Calculated properties

HSE predicts that NaTbO2 [I41/amd, #141] has a density of 6.42 g/cm^3 and an E_compound − E_competing phases of -110 meV per atom.

GGA-PBE gives KLuO2 [P63/mmc] a density of 6.52 g/cm^3, an E_compound − E_competing phases of 3 meV per atom and a cohesive energy of 5.55 eV per atom.